First-principles data

## N2H4(ads) → NH2NH(ads) + H(ads) on Ru(0001) with 1.3 nm⁻² of preadsorbed 2,4-dimethylpentadienyl, 1.59 nm² cell, dmpd: 2,4-dimethylpentadienyl
RPBE//rev-vdW-DF2 results
remark: any barrier to entering the layer is left out
energy of the transition state relative to the gas-phase reactant: 0.42 eV

## sapphire (Al2O3), substitutional niobium on the aluminum site, charge -1, spin 3/2, about C3 symmetry, nucleus: O with 4 Al at 1.85 to 2.00 Å, 3.23 Å from the atom with the most spin, mean of 3 alike
DD-PBE0 on HSE06 geometries results
isotropic ¹⁷O hyperfine coupling a: -1.22 MHz
axial ¹⁷O hyperfine coupling b (A∥ = a + 2b): -0.48 MHz
quadrupole coupling eQVzz/h of ¹⁷O: 2.27 MHz
net spin on the atom (in its Voronoi cell): 0.013 electrons